Simulation summary

## Ta2Nb5Au [I4/mmm]
r2SCAN results
second-order elastic constant C11: 273 GPa
second-order elastic constant C12: 150 GPa
second-order elastic constant C13: 151 GPa
second-order elastic constant C33: 278 GPa
second-order elastic constant C44: 66.0 GPa
second-order elastic constant C66: 65.9 GPa

## TaCrNi6 [Pmm2]
r2SCAN results
second-order elastic constant C44: 89.0 GPa
second-order elastic constant C55: 76.2 GPa
second-order elastic constant C66: 60.1 GPa